formula, space group, theory, remark, energy of mixing from FeRhGe and FeRhSi in the P-62m structure [meV/atom]
hexagonal Fe3Rh3SiGe2, P-6, r²SCAN, doubtful: it includes the strain energy of another functional's geometry, 3.403